[PBEsol on HSE06 geometries] monoclinic ZrO2, defect pair of a F interstitial defect and a H interstitial defect, charge -1, spin 1/2, about C1 symmetry, nucleus: Zr with 7 O at 2.08 to 2.27 Å, 3.24 Å from the atom with the most spin (remark: hardly checked against measurements for such a metal; this charge is never the stable one; much of the isotropic part may be the PAW potential's error; the isotropic part is numerically unsure by about 3 MHz; the orbital term is left out, and may be large; the isotropic part lacks core polarization): ⁹¹Zr Fermi contact term A_iso = 20.3 MHz
[r²SCAN on HSE06 geometries] ordered Hf0.5Zr0.5O2 in Pc, no. 7, substitutional C impurity at the O site, polar orthorhombic phase, Hf and Zr in alternate (001) planes, charge +1, spin 1/2, on the O site with 2 Hf and 2 Zr at a mean 2.19 Å, about C1 symmetry, nucleus: Zr with 7 O at 2.04 to 2.27 Å, 4.52 Å from the atom with the most spin (remark: this charge is never the stable one; the isotropic part is numerically unsure by about 3 MHz; the isotropic part lacks core polarization; in a test radical the isotropic part was over 25% off the all-electron value): ⁹¹Zr Fermi contact term A_iso = -7.56 MHz
[HSE] α-Al2O3, substitutional Zr impurity at the Al site, charge -1, spin 1, about C3 symmetry, nucleus: Zr with 6 O at 2.12 to 2.23 Å, part of the defect and with the most spin (remark: hardly checked against measurements for such a metal; much of the isotropic part may be the PAW potential's error; the isotropic part is numerically unsure by about 3 MHz; the orbital term is left out, and may be large; the isotropic part lacks core polarization): ⁹¹Zr Fermi contact term A_iso = 124 MHz